When the etch step CF3I(g) → CF3 (on 1 O and 1 Zr) + I (on 2 Zr), with the surface's O-Zr formed (CF3I breaking its C-I bond) on m-ZrO2(001), clean surface (surface area of 1.07 nm² per cell) is calculated with ωB97M-V//r2SCAN+rVV10 (remark: not checked against measurements; the surface is metastable, as it has a lower form), the binding energy of the reactant on the surface before reaction (negative if bound) is -0.71 eV and the product energy with respect to the separated reactants is -2.93 eV.